Calculated properties

Task: estimate the rev-vdW-DF2 result for atomic O adsorbed on Ir(111) precovered with 1.9 (MeCp) per nm² (in-plane cell area 1.61 nm²).
Answer: shortest bond from adsorbate O to surface Ir 2.07 Å